corundum (Al$_{2}$O$_{3}$), C$_{O}$–Ga$_{Al}$ pair, charge -1, C1 symmetry, local vibrational mode: the only one
functional: HSE06 at r2SCAN's lattice
remark: its lab check passed, but had no case like this
harmonic wavenumber: 974 cm^-1

reaction TaI(g) + e⁻ → Ta⁺(g) + I⁻(g) + e⁻
functional: CCSD(T)//ωB97X-D3(BJ)
remark: not checked against measurements; a ground state's spin is unsure; an atom's spin-orbit lowering may be too small
thermochemical threshold E$_{th}$(0 K): 6.99 eV

phosphosilicate glass with one P to eight Si (modelled as Si32P4O74), one Cl2 molecule, at one cell's lowest site, centred 3.07 Å from the nearest atom of the undisturbed glass, closest contact Cl to O 3.00 Å
functional: PBE0-D3(BJ) on r2SCAN+rVV10 geometries
remark: not checked against measurements; the glass is a bond-switching model
insertion energy (from the gas phase, negative when bound): -0.56 eV

BCl3 adsorbed on α-cristobalite SiO2(101) with 4.9 Si-CH3 per nm², coverage 0.61 per nm², intact
functional: HSE06-D3//r2SCAN+rVV10
remark: not checked against measurements
adsorption energy (negative if bound): -0.30 eV

decomposition of adsorbed MoO$_{2}$Cl$_{2}$ to adsorbed MoO$_{2}$Cl and adsorbed Cl on silicon-terminated tetragonal MoSi$_{2}$(112) with 8.1 preadsorbed chlorine atoms per square nanometer, simulation cell of 1.24 nm² in the surface plane
functional: harmonic transition-state theory on rev-vdW-DF2
remark: this method missed its lab check on clean surfaces' barriers; the layer has a lower arrangement that the search missed; the surface itself rearranges; the layer rearranges into a higher form than its reference, and a lower one may exist; may include a further rebuilding of the surface; no saddle was found on the path; may be too fast, as any rise to the separated fragments isn't counted
log10 γ (reaction probability per gas-phase collision with the surface, no blocking by the layer, 300 °C): -1.2

zinc-blende GeSi, Mg$_{Si}$ center
functional: r²SCAN
remark: the spin is unsure
unpaired electron count at charge -1: 1
unpaired electron count at charge -2: 0.0
on-site magnetic moment of Mg in the -1 charge state, integrated over the PAW sphere: 0.03 μB

dissociation of adsorbed NbI into adsorbed Nb and I on Si-terminated NbSi$_{2}$(10$\bar{1}$2)
functional: harmonic transition-state theory on RPBE//rev-vdW-DF2
base-10 logarithm of the forward reaction rate constant in s⁻¹ at 200 °C: 2.1
base-10 logarithm of the forward reaction rate constant in s⁻¹ at 300 °C: 3.9
base-10 logarithm of the forward reaction rate constant in s⁻¹ at 400 °C: 5.2

thermal ALD, film: CoSi$_{2}$, starting surface: CoSi$_{2}$(111), Si-terminated, pulse sequence: Co$_{2}$(CO)$_{8}$, SiH$_{4}$, doses: 10 Pa for 2 s then 100 Pa for 10 s, with 5 s purges
functional: a mean-field microkinetic model on RPBE//rev-vdW-DF2 (worse than guessing on published processes)
remark: this model missed its lab check; growth from the precursor alone may be false; the model has no sink for the precursor's carbon, so any that stays limits growth; unlimited, CVD-like growth from an endless supply of gas
net Co atom uptake per ALD cycle at 400 °C: 8.4 atoms/nm²
net Si atom uptake per ALD cycle at 400 °C: 17 atoms/nm²